DFT results

1. the reaction Sc(Me-amd)3* → Sc(Me-amd)2* + Me-amd* on Al/Sc-terminated Al3Sc(111), Me-amd: N,N'-dimethylacetamidinate: rev-vdW-DF2 r(Sc···N) of the scissile bond in the transition structure 2.79 Å, magnitude of the TS imaginary frequency with the slab atoms held fixed 21 cm-1, net adsorbate charge at the transition state from Bader analysis -0.59 e, ΔZPE‡ (forward) 0.00 eV